First-principles data

monoclinic barium magnesium disilicate (space group C2/c), substitutional Fe on the Si site, substituted fraction x = 1/8 / r2SCAN / net spin magnetisation per cell: 4 μB / maximum site-projected spin moment: 2.962 μB
tetragonal Mg6CrNiO8 (space group P4/mmm), neutral O vacancy (next to 4 Mg and 2 Ni), 32-atom supercell / HISS / net spin magnetisation per cell: 10.01 μB / maximum site-projected spin moment: 3.073 μB
Li2TlAlSe4 (space group I-4), neutral Li vacancy (site 2 of 2), 32-atom cell / r²SCAN+D4 / net spin magnetisation per cell: 1 μB / maximum site-projected spin moment: 0.139 μB
vacancy-ordered double perovskite cesium zirconium chloride, neutral Zr interstitial, 36-atom supercell / LAK (remark: doubtful: the moment doesn't fit the electron count, so bands are partly filled on this k-mesh) / net spin magnetisation per cell: 2.502 μB / maximum site-projected spin moment: 1.381 μB
InGa7P8 (space group I-4m2), Ge substituting for P (next to 4 Ga), 1 in 16 / DD-PBE0 (remark: doubtful) / net spin magnetisation per cell: 1 μB
ilmenite-type ZnSiO3 (space group R-3), Fe substituting for Zn, 1 in 8 / SCAN+rVV10 / net spin magnetisation per cell: 4 μB / maximum site-projected spin moment: 3.632 μB
LiNbO3-type zinc metagermanate (space group R3c), substitutional Rh on the Ge site, 25% Rh doping / r²SCAN+D3(BJ) / net spin magnetisation per cell: 1 μB / maximum site-projected spin moment: 0.520 μB
monoclinic ordered Sc0.375In0.125Al0.5N (space group Pm), neutral Al vacancy (site 3 of 4), 48-atom supercell / HLE16 / net spin magnetisation per cell: 2.999 μB / maximum site-projected spin moment: 0.639 μB
tetragonal FePt6Cu (space group P4/mmm), substitutional Ga on the Cu site, substituted fraction x = 1/4 / PBEsol (remark: doubtful) / net spin magnetisation per cell: 16.34 μB
argutite (germanium dioxide), substitutional Zn on the Ge site, substituted fraction x = 1/16 / r2SCAN (remark: doubtful: the moment doesn't fit the electron count, so bands are partly filled on this k-mesh) / net spin magnetisation per cell: 1.142 μB / maximum site-projected spin moment: 0.200 μB
ilmenite cadmium metastannate, substitutional Ag on the Sn site, 12.5% Ag doping / r²SCAN+D3(BJ) / net spin magnetisation per cell: 1 μB / maximum site-projected spin moment: 0.373 μB
palmierite-type strontium orthovanadate, substitutional H on the O site (2-fold site), substituted fraction x = 1/16 / EV93 / net spin magnetisation per cell: 1.002 μB / maximum site-projected spin moment: 0.834 μB
rhombohedral lithium niobate (space group R3c), substitutional Al on the Li site, substituted fraction x = 1/8 / r2SCAN / net spin magnetisation per cell: 2 μB / maximum site-projected spin moment: 0.273 μB
SO3 (space group P21/c), Sb substituting for S, 12.5% Sb / r²SCAN-L / net spin magnetisation per cell: 1 μB / maximum site-projected spin moment: 0.657 μB
rhombohedral MgFeSn2O6 (space group R3), neutral Sn vacancy (site 1 of 2), 40-atom supercell / HSE06 / net spin magnetisation per cell: 20 μB / maximum site-projected spin moment: 4.157 μB
trigonal ordered WSe0.5Te1.5 (space group P-3m1), substitutional P on the Se site, substituted fraction x = 1/8 / DD-r²SCANH (remark: doubtful) / net spin magnetisation per cell: 0.500 μB / maximum site-projected spin moment: 0.101 μB
cubic Sc2Pd (space group Fd-3m), substitutional Ag on the Pd site, substituted fraction x = 1/8 / SOGGA (remark: doubtful: the moment doesn't fit the electron count, so bands are partly filled on this k-mesh) / net spin magnetisation per cell: 0.663 μB / maximum site-projected spin moment: 0.041 μB
monoclinic ordered PbHf0.75Ti0.25O3 (space group Pm), substitutional Al on the Pb site (site 3 of 3), substituted fraction x = 1/8 / r²SCAN+rVV10 / net spin magnetisation per cell: 1 μB / maximum site-projected spin moment: 0.132 μB
K2TlSbCl6 (space group R3), neutral K vacancy (site 1 of 2), 30-atom cell / HSE12s (remark: doubtful) / net spin magnetisation per cell: 0.500 μB / maximum site-projected spin moment: 0.105 μB
orthorhombic tellurium dioxide (space group P2_12_12_1), substitutional Mn on the Te site, substituted fraction x = 1/8 / PBEsol / net spin magnetisation per cell: 2.998 μB / maximum site-projected spin moment: 2.514 μB
rhombohedral ordered In0.375Ga0.5Al0.125N (space group R3m), substitutional Pb on the In site (site 2 of 3), substituted fraction x = 1/9 / r²SCAN+rVV10 (remark: doubtful) / net spin magnetisation per cell: 0.440 μB / maximum site-projected spin moment: 0.136 μB
BaWN3 (space group P1), C substituting for N (site 6 of 6), 8.33% C / optB86b-vdW (remark: doubtful: the moment doesn't fit the electron count, so bands are partly filled on this k-mesh) / net spin magnetisation per cell: 0.774 μB / maximum site-projected spin moment: 0.117 μB
rhombohedral ordered Ga0.75Al0.25N (space group R3m), neutral Ga vacancy (site 2 of 3), 32-atom supercell / r2SCAN / net spin magnetisation per cell: 3 μB / maximum site-projected spin moment: 0.652 μB
orthorhombic Ca3MgO4 (space group Pmmm), substitutional N on the O site (site 2 of 3), substituted fraction x = 1/16 / r²SCAN+D3(BJ) / net spin magnetisation per cell: 1 μB / maximum site-projected spin moment: 0.797 μB
perovskite KNiF3 (space group Pm-3m), Tl substituting for K, 1 in 6 / PBEsol / net spin magnetisation per cell: 0.001 μB / maximum site-projected spin moment: 1.508 μB
rhombohedral ordered ZnS0.25Se0.5Te0.25 (space group R3m), substitutional As on the S site, substituted fraction x = 1/4 / LDA (remark: doubtful) / net spin magnetisation per cell: 0.378 μB / maximum site-projected spin moment: 0.057 μB
CsRb3Zn2Sn2 (space group Pm), Al substituting for Zn, 1 in 8 / r²SCAN+D3(BJ)-ATM / net spin magnetisation per cell: 1 μB / maximum site-projected spin moment: 0.119 μB
scheelite yttrium niobate, substitutional Te on the Nb site, substituted fraction x = 1/10 / MS0 / net spin magnetisation per cell: 1 μB / maximum site-projected spin moment: 0.156 μB
RuAgF6 (space group P-31c), Fe substituting for Ru, 1 in 6 / r²SCAN+rVV10 / net spin magnetisation per cell: 18 μB / maximum site-projected spin moment: 2.958 μB
monoclinic TiGaF5 (space group C2/c), neutral Ga vacancy, 28-atom supercell / r2SCAN / net spin magnetisation per cell: 1 μB / maximum site-projected spin moment: 0.389 μB
Ga2AlB5N8 (space group Pm), neutral Li interstitial, 32-atom cell / r²SCAN+D3(BJ)-ATM / net spin magnetisation per cell: 1 μB / maximum site-projected spin moment: 0.066 μB
chalcopyrite copper aluminum diselenide, substitutional Pt on the Cu site, substituted fraction x = 1/8 / PBEsol (remark: doubtful) / net spin magnetisation per cell: 0.006 μB / maximum site-projected spin moment: 0.001 μB